Calculated properties

[r2SCAN meta-GGA] rock-salt MnN (Fm-3m), (110) surface: E_vac − E_F = 3.9 eV